| compound | symmetry | system | method | lowest zone-center optical phonon frequency (negative if imaginary) [cm^-1] |
|---|---|---|---|---|
| theta-TaN | P$\bar{6}$m2, #187 | +2.4% [1$\bar{1}$00] uniaxial strain, lateral dimensions fixed | vdW-DF | 464.6 |
| trigonal ordered Mg$_{0.25}$Zn$_{0.75}$O | P3m1, #156 | +2.4% biaxial strain parallel to (11$\bar{2}$0) | rigid-ion Morse (force field) | 71.73 |
| monoclinic HfMoO$_{5}$ | C2/m, #12 | uniaxial strain ∥ [100]: -0.8% | PET-OMat-S (machine-learned potential) | 31.97 |
| Al3As2Sb | Imm2 | - | PBEsol | 70.92 |
| cubic Rb$_{2}$LuAgI$_{6}$ | Fm$\bar{3}$m, #225 | - | PBEsol | -28.99 |
| GaAlP2 | P-4m2 | +0.5% biaxial strain in the (001) plane | GFN1-xTB (tight binding) | 83.68 |
| BN | - | 2D sheet | LDA | 819.4 |
| WS$_{2}$ | - | 2D sheet | r2SCAN | 293.8 |
| monoclinic AlNbO$_{4}$ | - | -3% biaxial strain parallel to (001) | SevenNet-l3i5 (machine-learned potential) | 121.2 |
| rutile TiO2 | P42/mnm | - | PBEsol | 65.78 |
| tetragonal ordered InP$_{0.5}$As$_{0.5}$ | P$\bar{4}$m2, #115 | - | MACE-MPA-0 (machine-learned potential) | 65.13 |
| tetragonal ordered Ca$_{0.5}$Sr$_{0.5}$GeO$_{3}$ | P4/mmm, #123 | - | PBE+D3(BJ) | 95.72 |